## In2NP in P-4m2
PET-OMAD-S (machine-learned potential) results
elastic stiffness constant C44: 41.39 GPa
ν_VRH: 0.310
Vickers hardness (empirical model): 5.985 GPa
longitudinal acoustic velocity (polycrystalline average): 5.029 km/s
aggregate shear-wave velocity VS: 2.639 km/s
Debye temperature from elastic constants: 323.6 K

## cubic TiZrSr2O6 in Fm-3m, No. 225
DFT-HSE06 results
calculated band gap: 3.96 eV

## monoclinic Al3ScIn4N8 in Cm, No. 8
DFT-PBE results
effective mass of electrons: 0.17 m_e

## orthorhombic In2Al2PBi3 in Pmm2, No. 25, -1.2% (010) biaxial strain
DFT-PBEsol results
V/N: 30.9 Å³/atom

## rhombohedral CdSnSSe in R3m, No. 160
DFT-PBE results
V/N: 24.2 Å³/atom

## tetragonal MnIrBa2O6 in I4/mmm, No. 139
PBE+U results
maximum local spin moment: 4.540 μ_B

## WMoSe2Te2 in P3m1, +2.25% biaxial strain in the (0001) plane, other dimensions held
DFT (LDA) results
remark: doubtful
effective mass of electrons: 0.54 m_e

## trigonal Al3As2Sb in P3m1, No. 156
DFT-r2SCAN results
K0: 66 GPa

## cubic Bi4Pt4GdLa3 in P-43m, No. 215
DFT-PBE results
V/N: 27.7 Å³/atom

## Tl2S, 2D sheet
DFT-PBEsol results
calculated band gap: 1.28 eV

## MoWSe4, 2D sheet, under an in-plane biaxial strain of +3%
PBE+SOC results
calculated lowest direct band-gap energy E_dir: 0.995 eV

## tetragonal Sn2CaBaO6 in P4/mmm, No. 123
MACE-MPA-0 (machine-learned potential) results
remark: without LO-TO splitting
ω_max(Γ): 746 cm-1

## tetragonal GaInS2 in P4/mmm, No. 123
DFT-PBE results
frequency of the lowest Γ-point optical mode (negative values denote imaginary frequencies): 54.21 cm-1

## TaNb7N8 in Fmm2
PET-MAD-S 1.6 (machine-learned potential) results
frequency of the lowest Γ-point optical mode (negative values denote imaginary frequencies): 171.3 cm-1

## trigonal NiMnNa14O9 in P3, No. 143
PBE+U results
formation energy per atom: -1.49 eV/atom

## trigonal GaIn3Se4 in P3m1, No. 156
PBE+D3(BJ) results
K0: 27 GPa

## monoclinic MnTi2Ca2O8 in C2/m, No. 12, (001)-plane biaxial strain: +2%, cell clamped out of plane
DFT-r2SCAN results
total magnetic moment per atom: 0.23 μB/atom

## orthorhombic ZrHf2S6 in Immm, No. 71
DFT-PBEsol results
density of electronic states g(E) within roughly 0.2 eV on either side of the Fermi level: 0.210 states/eV per atom

## trigonal HfWCr2N4 in P3m1, No. 156, (0001)-plane biaxial strain: -3%, cell clamped out of plane
DFT-PBEsol results
remark: doubtful
mean nearest-neighbour (NN) spacing: 2.044 Å
min. Cr–1NN distance: 1.971 Å
maximum first-shell bond length around chromium: 2.057 Å

## BiSnSbSe4, 2D sheet
HSEsol results
remark: doubtful
E_vac − E_CBM: 5.07 eV

## monoclinic MnCrPGe in Cm, No. 8, ε_[100] = -2%, uniaxial
LAK results
remark: doubtful
total magnetic moment per atom: 0.00 μB/atom

## rhombohedral GaInTe2 in R3m, No. 160
r²SCAN+D4 results
remark: doubtful: it includes the strain energy of another functional's geometry
formation energy per atom: -0.41 eV/atom

## cubic SnSiO4 in F-43m, No. 216
r²SCAN+D3(BJ)-ATM results
effective mass of electrons: 0.51 m_e

## rhombohedral Al2CS in R3m, No. 160
PET-OMAD-S (machine-learned potential) results
frequency of the lowest Γ-point optical mode (negative values denote imaginary frequencies): 148.2 cm-1